compound	symmetry	system	theory	mean distance to the nearest neighbour [Å]	distance between the film's outermost nuclei [Å]	shortest distance between two atoms [Å]
AlCu₃Co	I4mm, No. 107	(110) face, 5.6 Å slab	PBEsol	2.434	4.290	2.391